non-spin-polarized r²SCAN+rVV10//rev-vdW-DF2 gives the reaction SiN* → N* + Si* on NiSi(111) (remark: the same calculation in rev-vdW-DF2 missed its lab check; these minima needn't be the lowest) a forward barrier from the local minimum just before the transition state of 0.896 eV and a reverse barrier from the local minimum just after the transition state of 1.530 eV.
rev-vdW-DF2//r²SCAN+rVV10 predicts that the reaction O-MoCl4* + H2O → O-MoCl3(OH)* + HCl (co-reactant's ligand exchange; following O-H* + MoCl5 → O-MoCl4* + HCl; the grafted Mo is bonded to two O of the surface) on hydroxylated monoclinic HfO2(-111), with 2.3 terminal OH and 2.3 bridging OH per nm² (1.31 nm² cell) (remark: not checked against measurements) has an adsorption energy before reaction (negative if bound) of -1.27 eV, a reaction energy (from the separated reactants to the separated products) of 0.41 eV, a reaction energy (from the separated reactants to the separated products, at the best site found) of -0.10 eV, a reaction energy (from the separated reactants to the adsorbed products, before desorption) of 0.14 eV and a desorption energy of the gaseous product of 0.27 eV.
r2SCAN meta-GGA predicts that an added Be atom in a-Ta2N (starting positions at the largest voids, after relaxation, mean over sites) (remark: a learned potential made the glass) has a magnetic moment of Be (at rest) of 0.0 μB and a distance from Be to its nearest atom (at rest) of 1.80 Å.
HSE06 hybrid DFT predicts that the point defect Sc_Y in bixbyite Y2O3 (substitutional site 8a, coordination number 6 with O ligands, mean bond length at the site 2.28 Å) (remark: this charge state isn't settled) has a distance from the Sc atom to its nearest neighbour, O (charge +2) of 2.00 Å and a displacement of the Sc atom from the lattice site (charge +2) of 0.34 Å.